Calculated properties

1. Cs5AsS4Cl2 in #38: r²SCAN+rVV10 mean Cs Bader volume 38.9 Å^3, mean As Bader volume 14.6 Å^3, mean S Bader volume 37.3 Å^3, mean Cl Bader volume 37.3 Å^3
2. La10Ge4N3 in #139: DFT (r2SCAN) mean La Bader volume 24.3 Å^3, mean Ge Bader volume 40.2 Å^3, mean N Bader volume 14.1 Å^3
3. SrRh2Sb2 in #139: DFT (r2SCAN) mean Sr Bader volume 19.4 Å^3, mean Rh Bader volume 21.5 Å^3, mean Sb Bader volume 25.9 Å^3
4. HoRu2Si2 in #139: DFT (r2SCAN) mean Ho Bader volume 15.5 Å^3, mean Ru Bader volume 19.4 Å^3, mean Si Bader volume 13.8 Å^3